## ZrCoNiZn (space group I-4m2)
GGA-PBEsol results
cell volume per atom: 13.4 Å³ per atom

## Pd4CuAl3 (space group P4/mmm), (110)-oriented surface, slab thickness = 8.6 Å
HSE results
calculated energy band gap: 0.00 eV

## Ca6Sn2NF (space group I4/mmm), Sb_Sn, 1 of 6 replaced
DFT-LDA results
remark: doubtful: it includes the strain energy of another functional's geometry
substitution energy E_sub: -0.26 eV

## Co2Pt3Ni2 (space group R3m)
EAM (force field) results
B0: 201 GPa

## Au2AgZn (space group P4/mmm)
GGA-PBEsol results
heat of formation: -0.15 eV atom⁻¹

## K3Ta2FeO9 (space group P-3m1), neutral V_O (next to 1 Fe and 1 Ta), 30-atom host supercell, chemical potentials taken from the elemental phases
GGA-PBEsol results
formation enthalpy: 1.45 eV

## Hg2Mg3STe2Se2 (space group Pm)
r²SCAN results
cell volume per atom: 29.5 Å³ per atom

## LaYBiTe (space group R3m), neutral Bi_Y, 52-atom host supercell, chemical potentials taken from the elemental phases
PET-OMat-S (machine-learned potential) results
formation enthalpy: 2.71 eV

## ZrGaAl2 (space group P4/mmm), Hf_Zr, 1 of 8 replaced
rSCAN results
remark: doubtful: it includes the strain energy of another functional's geometry
substitution energy E_sub: 0.40 eV

## Sr2MgAu3Al4 (space group P-4m2), neutral Au vacancy (4-fold site), 30-atom cell, from the pure elements
GGA-PBEsol results
formation enthalpy: 2.52 eV

## CaZn2 (space group P63/mmc)
vdW-DF2 results
electronic DOS in a window of about ±0.4 eV centered on the Fermi energy: 0.480 states/eV per atom

## TiNb5 (space group Cmmm), (100)-oriented surface, slab thickness = 6.9 Å
r²SCAN results
⟨dNN⟩: 2.779 Å
z_max − z_min of the slab's atomic positions: 4.576 Å
shortest interatomic distance: 2.711 Å

## Ca5Zn2Al (space group Fmmm)
DFT-LDA results
electronic DOS in a window of about ±0.4 eV centered on the Fermi energy: 0.898 states/eV per atom

## HgZn4S2Te3 (space group R3m), neutral V_S (site 2 of 2), 40-site supercell
r²SCAN results
average outward displacement of the defect's nearest neighbors: -0.094 Å
max. displacement of host atoms: 0.864 Å

## 1T-titanium(IV) sulfide (space group P-3m1), Ag_Ti, 1 of 9 replaced
r²SCAN+D3(BJ) results
substitution energy E_sub: 6.38 eV

## Hf3Pt2Ag3 (space group P-62m)
r²SCAN results
electronic DOS in a window of about ±0.4 eV centered on the Fermi energy: 0.492 states/eV per atom
Voigt–Reuss–Hill shear modulus: 51.02 GPa
polycrystalline Young's modulus (Hill): 136.4 GPa
C11: 210.2 GPa
C12: 113.6 GPa
C13: 106.2 GPa

## VMoSiGe3 (space group Cm)
r²SCAN results
electronic DOS in a window of about ±0.4 eV centered on the Fermi energy: 0.335 states/eV per atom
Voigt–Reuss–Hill shear modulus: 139.3 GPa
polycrystalline Young's modulus (Hill): 328.0 GPa
ΔE_mix vs. Cmme VMoGe4 and Cmme VMoSi4: 22.40 meV per atom
Poisson's ratio (Voigt–Reuss–Hill average): 0.177
isotropic aggregate VP: 6.840 km s⁻¹

## Cs3K2AuAs2 (space group R-3m), (11-20)-oriented surface, slab thickness = 6.0 Å
r²SCAN results
remark: doubtful: the gap is so narrow that the bands may be crossed or inverted
calculated smallest direct gap: 0.192 eV

## Mn4Co8ZnIn3 (space group Pm-3m)
DFT-LDA results
magnetic moment: 0.99 μB per atom

## Al2GeSe (space group Pmmm)
GGA-PBEsol results
cell volume per atom: 18.8 Å³ per atom

## Sc2Te3 (space group P-1), Sb substituting for Te (4-fold site), 1 in 18
HSE results
calculated largest spacing between adjacent energy levels near the Fermi level: 0.663 eV
calculated energy gap between occupied and unoccupied states: 0.000 eV

## MnGeCl4 (space group C2/m)
r²SCAN+rVV10 results
mean interlayer spacing ⟨d⟩: 5.789 Å

## Y3Pt (space group Pnma), (001)-oriented surface, slab thickness = 16.1 Å
r²SCAN results
work function: 3.40 eV

## SrPt3Al2 (space group P6/mmm), Sn_Al, 1 of 12 replaced
GGA-PBEsol results
electronic DOS in a window of about ±0.4 eV centered on the Fermi energy: 0.300 states/eV per atom